At the DFT-HSE06 level, the neutral V_{As} defect in Cs2Sr2AsBi (P4mm) (supercell size: 24 atoms) shows a calculated gap between filled and empty levels of 0.221 eV, a net spin moment of the cell of 1 μB and a largest spin moment on one atom of 0.051 μB.
According to mBEEF, the Pt_{Sb} defect (site 1 of 2) in hexagonal GST147 (P-3m1) (1 of 16 replaced) has a calculated gap between filled and empty levels of 0.000 eV.
At the DFT (LDA) level, CsKCdSn (Amm2) shows a calculated gap between filled and empty levels of 0.036 eV.
At the DFT-PBEsol level, CdInSbSe (R3m) shows a calculated gap between filled and empty levels of 0.000 eV.
According to DFT (LDA), the neutral V_{Ga} defect (next to 3 As and 1 Sb) in In5Ga2As3Sb4 (Cm) (supercell size: 42 atoms) has a calculated gap between filled and empty levels of 0.000 eV.
According to MS-PBEl, Sn substituting for Pb in beta-PbO2 (P42/mnm) (1 in 8) has a calculated gap between filled and empty levels of 0.000 eV.
According to DFT-r2SCAN, the Te_{Sb} defect in In5AsSb4 (I-4) (1 of 12 replaced) has a calculated gap between filled and empty levels of 0.000 eV.
At the DFT-PBEsol level, the Fe_{In} defect (site 1 of 8) in In2PAs (Cm) (1 of 16 replaced) (remark: doubtful: it relaxed to a cell whose proportions differ from the given one's by over 8%) shows a calculated gap between filled and empty levels of 0.000 eV.
At the DFT-r2SCAN level, the neutral V_{Zn} defect (site 3 of 3) in Cd4Zn3Te7 (Imm2) (supercell size: 28 atoms) shows a calculated gap between filled and empty levels of 0.000 eV.
According to AM05, the neutral V_{Si} defect (site 8 of 12) in SnGeSi12 (R3m) (supercell size: 56 atoms) has a calculated gap between filled and empty levels of 0.000 eV.
According to r²SCAN+D3(BJ), PdSnSe4 (C2/m) has a calculated gap between filled and empty levels of 0.129 eV.
At the TASK level, the neutral Se_{Ag} defect in AgSeF5 (Cc) (supercell size: 28 atoms) shows a calculated gap between filled and empty levels of 1.819 eV.
According to DFT (LDA), Ti substituting for Cu in Cu2CdGeTe4 (I-42m) (1 in 8) (remark: doubtful: the moment doesn't fit the electron count, so bands are partly filled on this k-mesh) has a calculated gap between filled and empty levels of 0.000 eV.
At the DFT-HSE06 level, the neutral V_{H} defect (site 2 of 2) in HfSeH2 (R3m) (supercell size: 32 atoms) shows a calculated gap between filled and empty levels of 0.000 eV.
At the DFT (LDA) level, the Bi_{Sb} defect in SbAlTe3 (P-1) (1 of 6 replaced) shows a calculated gap between filled and empty levels of 0.021 eV.
At the OFR2 level, the neutral V_{Sb} defect (site 4 of 4) in GaAl3Sb4 (Cc) (supercell size: 32 atoms) shows a calculated gap between filled and empty levels of 0.000 eV.